First-principles data

[r2SCAN+U+rVV10] TlCaMnBr₆ (P-3, #147): magnitude of the Mn spin magnetic moment with spin-orbit coupling = 4.45 μB
[r2SCAN+rVV10 shifted to the HSE06 gap] Cs2NaCl3 (Cmcm): static index of refraction (electronic only) = 1.60, ε∞ = 2.57, n(589 nm) = 1.62, long-wavelength refractive-index anisotropy = 0.010, refractive-index anisotropy at 589 nm = 0.011, Abbe coefficient = 48
[r2SCAN] Zr2Ir3Ga (P63/mmc): absolute value of the nuclear quadrupole coupling constant of gallium = 30.7 MHz, highest zero-field quadrupole resonance frequency of the Ga nuclei = 15.3 MHz
[r2SCAN+rVV10] LaIrIn₂Bi (P4/mmm, #123): 400–700 nm absorption cross section per volume of a sphere in water in the small-particle limit = 13 μm²/μm³, 700–1350 nm absorption cross section per volume of a sphere in water in the small-particle limit = 5.6 μm²/μm³